When a Hf atom (bonded to 4 I, and to 3 Si and 4 Ni of the surface) of intact adsorbed HfI4 on clean NiSi(010) surface (indexed in Pnma with b as the shortest axis) (surface coverage 0.89 nm⁻²) is calculated with RPBE ΔSCF on r2SCAN+rVV10 geometries (remark: not checked against measurements; the thin slab distorts; the surface is metastable, as it has a lower form; partly dissociated, with a bond stretched by over 18%; at best metastable, as a reacted form is lower; less sure for a transition metal in a compound), the shift in Hf 4f7/2 core ionisation energy (binding energy plus adsorbate-free surface work function) relative to hafnium attached to 4 I in HfI4 gas is -3.06 eV.
When a Hf atom (bonded to 4 N, and to Cu of the surface) of intact adsorbed Hf(NEtMe)4 on bare (111)-oriented copper surface (surface coverage 0.67 nm⁻²) is calculated with RPBE ΔSCF on r2SCAN+rVV10 geometries (remark: not checked against measurements; less sure for a transition metal in a compound), the core-level Hf 4f7/2 binding-energy shift (relative to Hf bonded to 4 N in gaseous Hf(NEtMe)4, after adding the adsorbate-free surface's work function) is 0.15 eV.
We ran r2SCAN ΔSCF on r2SCAN+rVV10 geometries on a Hf atom (bonded to 4 I, and to 3 N of the surface) of intact adsorbed HfI4 on NH/TiN(111) (1 ML, bulk-continuation N sites) (surface coverage 1.08 nm⁻²) (remark: not checked against measurements; an idealized termination; less sure for a transition metal in a compound) and found that its shift in Hf 4f7/2 core ionisation energy (binding energy plus adsorbate-free surface work function) relative to hafnium attached to 4 I in HfI4 gas is -4.29 eV, its Hf 4f7/2 binding-energy shift excluding final-state relaxation, with the pre-adsorption surface work function added (reference: Hf bonded to 4 I in gas-phase HfI4) is -2.47 eV and its final-state (FS) term of the Hf 4f7/2 CLS (ref. Hf bound to 4 I in HfI4 gas, adsorbate-free surface WF added) is -1.82 eV.
We ran r2SCAN ΔSCF on r2SCAN+rVV10 geometries on a Hf atom (in Cl2HHfO; bonded to O and 2 Cl, and to 3 O of the surface) of the adsorbed product of the step O-HfCl3* + H2O → O-HfCl2(OH)* + HCl (earlier: HfCl4 binds at O-H and loses Cl as HCl) on amorphous InGaZnO4 with a surface OH density of 6.9 nm⁻² (surface coverage 0.86 nm⁻²) (remark: not checked against measurements; one small patch, and a learned potential made the glass; the surface is metastable, as it has a lower form; the product may have lower forms; less sure for a transition metal in a compound) and found that its XPS chemical shift of Hf 4f7/2 vs. Hf bonded to 4 Cl in HfCl4(g) is -3.15 eV, its initial-state Hf 4f7/2 chemical shift referenced to Hf bonded to 4 Cl atoms in the free HfCl4 molecule is -2.11 eV and its core-hole screening part of the Hf 4f7/2 CLS relative to Hf coordinated to 4 Cl in an isolated HfCl4 molecule is -1.04 eV.
We ran r2SCAN ΔSCF on r2SCAN+rVV10 geometries on a surface Hf atom (bonded to 6 O, and to O of the adsorbate; 1.9 Å below the adsorbate-free surface's top heavy atom; one of 2 alike) beside the adsorbed product of the step W(CO)6 → W(CO)5* + CO on hydroxylated (-111) surface of monoclinic HfO2 with 2.3 terminal and 2.3 bridging OH groups per nm² (surface coverage 0.76 nm⁻²) (remark: its lab check passed, but had no case like this; the product may have lower forms; less sure for a transition metal in a compound) and found that its ΔEB(Hf 4f7/2) relative to the substrate line is 0.17 eV, its Hf 4f7/2 core-level shift excluding final-state screening, relative to the same line of the substrate is 0.16 eV and its Hf 4f7/2 core-level shift from the substrate line (final-state part only) is 0.01 eV.
When a Hf atom (in C9H24HfN3; bonded to 3 N, and to 2 N of the surface) of reacted Hf(NEtMe)4 (split into C9H24HfN3 (on Al and N) and C3H8N (on Al)) on bare AlN(10-10) (coverage 0.59 per nm²) is calculated with PBEsol ΔSCF on r2SCAN+rVV10 geometries (remark: not checked against measurements; other products may be lower; less sure for a transition metal in a compound), the Hf 4f7/2 XPS chemical shift vs. Hf bonded to 4 N in TEMAHf vapor is 1.10 eV.
When a Hf atom (bonded to 4 N, and to 2 Ir of the surface) of intact adsorbed Hf(NEtMe)4 on bare Ir(111) (coverage 0.63 per nm²) is calculated with PBEsol ΔSCF on r2SCAN+rVV10 geometries (remark: not checked against measurements; less sure for a transition metal in a compound), the core-level Hf 4f7/2 binding-energy shift (relative to Hf bonded to 4 N in gaseous Hf(NEtMe)4, after adding the adsorbate-free surface's work function) is 0.75 eV.